{"formula": "(10-14) NASICON-type AgO12P3Sn2 surface", "case": "terminated by O over O and Sn", "xc": "r²SCAN", "O surface-atom displacement along the outward normal, referenced to the slab center [Å]": -0.47}
{"formula": "(01-12) delafossite CuN2Ta surface", "sg": "No. 166", "case": "terminated by N over CuTa", "xc": "r²SCAN", "N surface-atom displacement along the outward normal, referenced to the slab center [Å]": -0.10}
{"formula": "CeSb2", "sg": "Cmce", "case": "(111) surface, ending in Sb over Ce and Ce", "xc": "r2SCAN+rVV10", "Sb surface-atom displacement along the outward normal, referenced to the slab center [Å]": -0.08}
{"formula": "(10-10) delta-TiU2 surface", "case": "terminated by U over Ti", "xc": "r²SCAN", "U surface-atom displacement along the outward normal, referenced to the slab center [Å]": -0.20}